Simulation summary

With r2SCAN ΔSCF on r2SCAN+rVV10 geometries, we obtain for a surface Ir atom (bonded to 9 Ir, and to O of the adsorbate; 1.2 Å below the adsorbate-free surface's top heavy atom) beside intact adsorbed iPrOH on Ir(111) surface with a 1/4 ML (2×2) oxygen overlayer in fcc hollow sites (coverage = 0.98/nm2) an Ir 4f7/2 core-level binding energy (CLBE, Fermi-level reference, aligned to one measured peak) of 60.49 eV, an Ir 4f7/2 BE shift from the substrate signal of -0.32 eV, an initial-state term of ΔE$_{B}$(Ir 4f7/2) relative to the substrate line of -0.34 eV and a final-state relaxation term in BE(Ir 4f7/2) − BE(substrate Ir 4f7/2) of 0.02 eV.